Q: What does rev-vdW-DF2 give for oxygen interstitial in the subsurface region of Ir(111) (weakest-bound of 6 O_ads per cell (10.3 nm⁻²) taken to its lowest-energy O_sub site ≤ 2.15 Å deep, the rest remaining O_ads) (remark: this method missed its lab check on pure metals)?
A: The energy referenced to oxygen adsorbed on the surface is 2.12 eV.

Q: What does r2SCAN+rVV10 on rescaled rev-vdW-DF2 geometries give for oxygen interstitial in the subsurface region of Rh(111) (weakest-bound of 6 O_ads per cell (10.6 nm⁻²) taken to its lowest-energy O_sub site ≤ 2.15 Å deep, the rest remaining O_ads) (remark: the same calculation in rev-vdW-DF2 missed its lab check on pure metals; the slab may have a lower magnetic state)?
A: The energy referenced to oxygen adsorbed on the surface is 1.66 eV.